First-principles data

- CaSb2S4 (P1), neutral S interstitial, 28-atom cell: HSE06 computed largest gap near EF 1.764 eV, computed HOMO-LUMO gap 1.764 eV
- orthorhombic antiperovskite Ca₃SiO (#62): MACE-MPA-0 (machine-learned potential) formation enthalpy -1.5 eV/atom
- SrCa3Au2O4Cl2 (Pm): LDA (remark: doubtful: it includes the strain energy of another functional's geometry) formation enthalpy -2.4 eV/atom
- pentaniobium trisilicide (#69): r²SCAN D(E) averaged from about 0.4 eV below to about 0.4 eV above EF 0.378 states/eV per atom
- HfTa2Nb2 (R-3m), (10-11) surface, 11.7 Å film: r2SCAN+SOC (remark: doubtful: it includes the strain energy of another functional's geometry) E_surf 2.6 J m⁻²
- Al₃Rh (0001) (#194), film thickness 15.5 Å: HSE06 D(E) averaged from about 0.2 eV below to about 0.2 eV above EF 0.407 states/eV per atom
- Bi10Se3 (R-3m), P substituting for Se (3-fold site), 1 in 12: HSE06+D3(BJ) computed HOMO-LUMO gap 0.000 eV
- Ag₃MgCa₂ (#164), Ta-for-Ca substitution (TaCa) (site 2 of 3), sublattice concentration 1/12: r2SCAN+SOC (remark: doubtful: it includes the strain energy of another functional's geometry) substitutional energy 2.3 eV
- ZrTiO4 (I41md), neutral Zr vacancy, 36-atom cell, from the pure elements: optB86b-vdW (remark: doubtful: it includes the strain energy of another functional's geometry) ΔEf 16.6 eV
- ZnAuSrSi₂ (1 0 0) (#119), film thickness 4.3 Å: N12 D(E) averaged from about 0.2 eV below to about 0.2 eV above EF 0.327 states/eV per atom
- PtCoFe (#107): PBEsol+DMFT maximum long-time d-shell magnetic moment in the paramagnetic phase 2.215 μB, largest unscreened (instantaneous) d-shell local moment 2.596 μB
- InAl3N4 (R3m): HSE06 computed band-gap energy 2.5 eV
- Cu₄AgCa₂As₃ (#21), Se-for-As substitution (SeAs) (4-fold site), sublattice concentration 1/9: HSE03 D(E) averaged from about 0.4 eV below to about 0.4 eV above EF 0.228 states/eV per atom
- Ga₂AuRh₄Fe (#123), neutral antisite Rh on the Ga sublattice (RhGa) (next to 4 Fe and 8 Rh), 32-atom supercell, referenced to the pure elements: PBEsol ΔEf 2.0 eV
- InCd₂NaS₄ (#121): r²SCAN computed band-gap energy 2.0 eV
- Cu₂AgNi (1 0 0) (#139), film thickness 5.6 Å: WC (remark: doubtful) D(E) averaged from about 0.2 eV below to about 0.2 eV above EF 0.606 states/eV per atom